{"formula": "the reaction Ir(C2H4)2(Cp)* → Ir(C2H4)(Cp)* + C2H4* on Ir(211) precovered with 4.4 CO per nm²", "case": "1.82 nm² cell", "xc": "r2SCAN+rVV10//rev-vdW-DF2", "remark": "the same calculation in rev-vdW-DF2 missed its lab check on clean surfaces' barriers; the barrier may be far too high, as the path may not begin at the reactant's lowest pose; any barrier to entering the layer is left out", "saddle-point energy with respect to the gaseous reactant [eV]": -3.33}
{"formula": "the reaction HCOOH* → HCOO* + H* on Ru(0001) precovered with 1.3 hfac per nm²", "case": "1.59 nm² cell, hfac: hexafluoroacetylacetonate", "xc": "RPBE//rev-vdW-DF2", "remark": "any barrier to entering the layer is left out", "saddle-point energy with respect to the gaseous reactant [eV]": 0.25}
{"formula": "the reaction CH3CH2I* → CH2CH2I* + H* on Mo(110) precovered with 2.3 acac per nm²", "case": "1.75 nm² cell, acac: acetylacetonate", "xc": "r2SCAN+rVV10//rev-vdW-DF2", "remark": "the same calculation in rev-vdW-DF2 missed its lab check on clean surfaces' barriers; the layer has a lower arrangement that the search missed; the path may rise further; any barrier to entering the layer is left out; only an estimate, as no saddle converged; a reactant or product has no intact minimum; further bonds break past the saddle", "saddle-point energy with respect to the gaseous reactant [eV]": -0.93}
{"formula": "the reaction HCHO* → HCO* + H* on Rh(111) precovered with 1.9 acac per nm²", "case": "1.57 nm² cell, acac: acetylacetonate", "xc": "optB88-vdW//rev-vdW-DF2", "remark": "the same calculation in rev-vdW-DF2 missed its lab check on clean surfaces' barriers; any barrier to entering the layer is left out", "saddle-point energy with respect to the gaseous reactant [eV]": -0.93}